DFT results

compound	symmetry	system	theory	remark	result	measured
Zn4MgO5	Cm, #8	neutral O vacancy (site 3 of 5), 30 atoms per supercell	PBE0@PBE	-	computed largest Eg near the Fermi energy 3.883 eV; computed highest occupied to lowest unoccupied eigenvalue gap 3.883 eV	Zn0.8Mg0.2O (alloy, wurtzite, P63mc): optical gap = 3.75 eV (film, 300 K, nominal composition, Mg fraction 0.1725 by EDX, Tauc plot of absorption)
Zn2Cd3S2Se3	Cm, #8	(010)-oriented surface, 8.3-Å-thick slab	PET-OMAD-S (machine-learned potential)	-	surface energy σ 0.37 J/m^2	-
cristobalite-type boron phosphate	-	B-site Ge, substitution level 1/5	r2SCAN meta-GGA	-	computed largest Eg near the Fermi energy 3.833 eV; computed highest occupied to lowest unoccupied eigenvalue gap 0.777 eV	-
Pb8TeSSe6	P2/m, #10	-	r2SCAN meta-GGA	-	E_form -0.65 eV atom⁻¹	-
Ni4Pt	C2/m, #12	(100)-oriented surface, 7.2-Å-thick slab	DFT (PBEsol)	-	net magnetic moment μ 0.62 μB per atom	-
Sn2S3Se	Imm2	Te substituting for Se, 1 in 4	r2SCAN meta-GGA	doubtful: it includes the strain energy of another functional's geometry	substitution energy 0.67 eV	-
PtCuAl4	I422	-	DFT (PBE)	-	atomic volume 15.7 Å³ per atom	-
CaHgSb	P-62m	(10-10) surface, 6.9 Å film	DFT (PBEsol)	doubtful	DOS within ~0.2 eV of EF 0.461 states/eV per atom	-
WSiC2	P6_3mc, #186	(11-20)-oriented surface, 6.2-Å-thick slab	DFT (PBEsol)	-	DOS within ~0.2 eV of EF 0.392 states/eV per atom	-
HfTiGe2O8	I-4m2	Sb substituting for Ge (site 1 of 2), 1 in 4	DFT-LDA	-	computed largest Eg near the Fermi energy 0.920 eV; computed highest occupied to lowest unoccupied eigenvalue gap 0.000 eV	-
WNbS4	Pmma, #51	ultrathin sheet, 1-layer	DFT (PBE)	-	DOS within ~0.2 eV of EF 0.455 states/eV per atom	-
GaAl3Li4C4	P-43m, #215	-	DFT (PBEsol)	-	double refraction (ne − no) 0.000	-
TiGeSi	Fdd2	(100) surface, 4.9 Å film	r2SCAN meta-GGA	-	DOS within ~0.2 eV of EF 0.463 states/eV per atom	-
PtSnS2Se2	P3m1, #156	S-site Cl (site 2 of 2), substitution level 1/8	PBE+D3(BJ)	doubtful	M_tot per cell 0.298 Bohr magnetons; maximum atom-resolved spin moment 0.027 Bohr magnetons	-
TaNbW2S8	Pmm2	Sb substituting for W (site 2 of 2), 1 in 4	PBE+D3(BJ)	-	substitution energy 4.05 eV	-
SnSi2Ge3	Imm2, #44	(010)-oriented surface, H-terminated 12.1 Å slab	DFT (PBE)	-	ionization energy 4.18 eV	-